Simulation summary

| compound | system | method | remark | F 1s BE (vs. E_vac of the adsorbate-free surface, one-point calibration to experiment) [eV] |
|---|---|---|---|---|
| bare amorphous Al2O3 | F atom (bonded to Al of the surface; accepting an H bond from O) of reacted HF (split into F (on Al) and H (on O)), coverage 0.90 per nm² | r2SCAN ΔSCF on r2SCAN+rVV10 geometries | its lab check passed, but had no case like this; one small patch, and a learned potential made the glass; other products may be lower | 691.27 |